At the RPBE//rev-vdW-DF2 level, CH$_3$OH* dissociation to CH$_3$O* + H* on (CH$_3$)$_3$CN/Mo(321) with 3.0 (CH$_3$)$_3$CN species/nm² (A = 1.67 nm²) (remark: the layer has a lower arrangement that the search missed; the search may have missed a lower arrangement of the layer; any barrier to entering the layer is left out) shows a transition-state energy referenced to the vapour-phase reactant of 0.44 eV.